When tetragonal Ga2CS (space group No. 115) is calculated with AFQMC, the cohesive energy is 4.353 eV/atom.

We ran AFQMC on monoclinic GaAlBP3 (space group No. 8) and found that its cohesive energy is 4.295 eV/atom.

When CS2 (space group P42/mnm) is calculated with AFQMC, the cohesive energy is 4.172 eV/atom.

We ran AFQMC on rhombohedral BiInTe3 (space group No. 160) and found that its cohesive energy is 2.770 eV/atom.